Computed values

compound, case, method, remark, mean magnitude of the ²H quadrupolar coupling constant C_Q over 16 sites [MHz], lower end of the range of ²H C_Q magnitudes at 16 sites [MHz], largest absolute ²H quadrupole coupling constant C_Q among 16 sites [MHz], SD (1σ) of abs(C_Q) for ²H over 16 sites [MHz], mean magnitude of the ²H quadrupolar coupling constant C_Q over the 3 sites whose O is bonded to 2 In and 1 Ga [MHz], size of the quadrupole coupling C_Q of ²H (mean over the 4 sites where its O is bonded to 3 In) [MHz]
amorphous InGaO_x (In/Ga = 1/1), hydroxyl's H at interstitial H (charge -1; with two electrons trapped on metals), r2SCAN, "such values missed their lab check, which had only other elements; a learned potential made the glass; some sites may ionize in a larger cell; some sites aren't minima in HSE06; most sites include a lasting rearrangement of the glass; most sites are probably less stable than at charge +1", 0.227, 0.159, 0.285, 0.038, 0.217, 0.258